r²SCAN+rVV10 predicts that ScAlN2(100) [wurtzite (11-20)] covered by SrO2(001), fit 2 has a work of separation of 0.981 J/m², a shortest distance across of 1.55 Å and an interface dipole of 0.143 eV.
r²SCAN+rVV10 predicts that hexagonal MoS2(0001) covered by ScAl3N4(010) [wurtzite (11-20)] has a work of separation of 0.440 J/m², a shortest distance across of 2.86 Å and an interface dipole of -0.300 eV.
r²SCAN+rVV10 gives InGaZnO4(11-20) covered by Bi2O2Te(103) a work of separation of 0.939 J/m², a shortest distance across of 1.94 Å and an interface dipole of -0.453 eV.
r²SCAN+rVV10 gives CuBS2(101) covered by tetragonal ZrO2(100), fit 2 a work of separation of 0.993 J/m², a shortest distance across of 1.86 Å and an interface dipole of -1.22 eV.
r²SCAN+rVV10 predicts that BeO(0001)A covered by WS2(0001) has a work of separation of 0.394 J/m², a shortest distance across of 2.99 Å and an interface dipole of -0.0556 eV.
r²SCAN+rVV10 gives rhombohedral BaTiO3(11-20) covered by BeTe(110), fit 2 a work of separation of 1.07 J/m², a shortest distance across of 1.54 Å and an interface dipole of 1.63 eV.
r²SCAN+rVV10 predicts that Fm-3m Xe(111) on F-43m InP(111)B, fit 3 has a work of separation of 0.193 J/m², a shortest distance across of 3.72 Å and an interface dipole of -0.460 eV.
r²SCAN+rVV10 gives Im-3m Cs(111) on P63/mmc SrAgP(0001) (remark: this method failed a lab check: work of separation) a work of separation of 0.746 J/m².
r²SCAN+rVV10 gives rhombohedral BaTiO3(11-20) covered by FeSe2(101) a work of separation of 0.843 J/m², a shortest distance across of 1.94 Å and an interface dipole of 1.07 eV.
r²SCAN+rVV10 gives the interface between Sb(0001) and Sn-terminated 211 MAX-type Ti2SnC(0001) a work of separation of 0.640 J/m², a contact angle of 0 degrees and a spacing of 2.90 Å.
r²SCAN+rVV10 gives Y2SiO5(20-1) covered by Si(110) a work of separation of 1.47 J/m², a shortest distance across of 1.67 Å and an interface dipole of 2.32 eV.
r²SCAN+rVV10 gives ZrOS(110) covered by PbZrO3(100), fit 2 a work of separation of 0.957 J/m², a shortest distance across of 2.06 Å and an interface dipole of -0.925 eV.